Computed values

BeCd5Se6 (space group P3m1) by SevenNet-l3i5 (machine-learned potential) => volume 28 Å³ per atom
cubic ScHfIrCo (space group F4̄3m), +2% biaxial strain parallel to (110), zero out-of-plane strain by MS-PBEl => density of states within about 0.2 eV of the Fermi energy 0.336 states/eV per atom, average v_F 4.862 10⁵ m/s, spin polarisation near the Fermi level 62.07 %, max. atomic spin moment m_s 1.446 μ_B